First-principles data

[DFT-r2SCAN] VTa₂O₆ (P4₂/mnm): highest magnetic moment on any atom = 2.06 Bohr magnetons, magnetization = 0.00 T, ferromagnetic stabilization energy relative to the lowest competing magnetic order = -16 meV per magnetic atom
[r²SCAN+U] TiCrLiO₄ (P4₃22): highest magnetic moment on any atom = 2.40 Bohr magnetons, magnetization = 0.00 T, ferromagnetic stabilization energy relative to the lowest competing magnetic order = -22 meV per magnetic atom
[DFT-r2SCAN] PtSr₆ (Pnma): highest magnetic moment on any atom = 0.02 Bohr magnetons, magnetization = 0.02 T, Fermi-level spin polarization magnitude = 9 %
[r²SCAN+rVV10] CuRh₂Ti (P4/mmm): highest magnetic moment on any atom = 0.06 Bohr magnetons, magnetization = 0.03 T, Fermi-level spin polarization magnitude = 17 %
[DFT-r2SCAN] RhBe₈Zn₇S₁₆ (P1) (remark: the magnetic order is undecided): highest magnetic moment on any atom = 1.54 Bohr magnetons, magnetization = 0.06 T, ferromagnetic stabilization energy relative to the lowest competing magnetic order = -4 meV per magnetic atom
[r²SCAN+U] Sr16Sc7TiW8O48 (P-1) (remark: the magnetic order is undecided): highest magnetic moment on any atom = 0.59 Bohr magnetons, magnetization = 0.10 T, ferromagnetic stabilization energy relative to the lowest competing magnetic order = 0.0 meV per magnetic atom
[DFT-r2SCAN] Pd₃Mn₂ (I4/mmm): highest magnetic moment on any atom = 4.08 Bohr magnetons, magnetization = 0.00 T, Fermi-level spin polarization magnitude = 0.00 %, ferromagnetic stabilization energy relative to the lowest competing magnetic order = -151 meV per magnetic atom [measured: Pd3Mn2 (phase not stated): ordered moment = 4.1 μB (for Mn, neutron diffraction)]
[DFT-r2SCAN] V₄Mn₃GdO₁₂ (Im3̄) (remark: the magnetic order is undecided): highest magnetic moment on any atom = 6.88 Bohr magnetons, magnetization = 0.74 T, Fermi-level spin polarization magnitude = 100 %, ferromagnetic stabilization energy relative to the lowest competing magnetic order = -1 meV per magnetic atom
[r²SCAN+U] SnCu₈Sr₁₅O₂₄ (P1): highest magnetic moment on any atom = 0.54 Bohr magnetons, magnetization = 0.00 T
[DFT-r2SCAN] YGd₃O₆ (Ia3̄): highest magnetic moment on any atom = 6.85 Bohr magnetons, magnetization = 0.00 T, ferromagnetic stabilization energy relative to the lowest competing magnetic order = -4 meV per magnetic atom
[DFT-r2SCAN] CuGd₂RbS₄ (Cmcm): highest magnetic moment on any atom = 6.95 Bohr magnetons, magnetization = 0.00 T, ferromagnetic stabilization energy relative to the lowest competing magnetic order = -4 meV per magnetic atom
[DFT-r2SCAN] Gd2ZrO5 (C2/c): highest magnetic moment on any atom = 6.83 Bohr magnetons, magnetization = 0.00 T, ferromagnetic stabilization energy relative to the lowest competing magnetic order = -2 meV per magnetic atom